Simulation summary

With DFT-HSE06, we obtain for C<sub>10</sub>H<sub>10</sub>FeN<sub>4</sub>O<sub>10</sub> (space group P-1, No. 2) (external pressure of 4.5 GPa) a calculated band-gap energy of 2.01 eV.
Calculations on VMo<sub>8</sub> (space group I4/mmm, No. 139) with DFT-HSE06 yield a calculated band-gap energy of 0.00 eV.